Calculated properties

Calculations on Sr3As4 (Fdd2) (element: As) with r2SCAN, with a core hole yield a site-averaged arsenic 3d5/2 XPS binding energy calculated with a core hole of 40.10 eV and a maximum As 3d5/2 BE difference between sites of 0.85 eV.
With r2SCAN, we obtain for Ca<sub>7</sub>NiSc<sub>16</sub>Se<sub>32</sub> (No. 12) a maximum local magnetic moment of 1.49 μ_B, a μ_0M_s of 0.00 T and a FM stabilisation energy against the most favourable competing order of -9 meV per magnetic atom.
With r2SCAN, we obtain for a Ti<sub>5</sub>VIr<sub>6</sub>(123) slab (No. 71) a workfunction of 4.43 eV.
With r2SCAN, we obtain for LaHf<sub>15</sub>N<sub>8</sub> (No. 44) a magnetic moment of 0.00 μB/atom.
Calculations on TmFe3Si2 (Pmmn) with r2SCAN (remark: 4f moments left out) yield a magnetic moment of 0.88 μB/atom.
Calculations on RbYS4 (P4/nbm) with r2SCAN+rVV10 yield a magnetic moment of 0.00 μB/atom.
With r2SCAN+rVV10, we obtain for the (311) surface of Li2PdSb (Fm-3m) a workfunction of 3.75 eV.
With r2SCAN+rVV10, we obtain for LiZnAsO<sub>4</sub> (No. 82) a density of 3.99 g/cc, a ΔE vs. competing phases of 32 meV/atom and a crystal binding energy relative to isolated atoms of 4.30 eV/atom.